DFT-PBE gives Ag<sub>2</sub>CeAs<sub>2</sub> (P-3m1) a volume of 22.4 Å³/atom.